{"compound": "the gas-phase dissociation SiF3(OSiH3)⁺ → SiF3⁺ + SiH3O", "method": "ωB97M-V//ωB97X-D3(BJ)", "remark": "not checked against measurements", "fragmentation energy at 0 K [eV]": 3.98}